{"formula": "monoclinic Dy2O3", "xc": "HSE06, without spin-orbit coupling", "remark": "4f levels left out", "calculated absorber energy bandgap (Eg) in the photodiode [eV]": 5.56}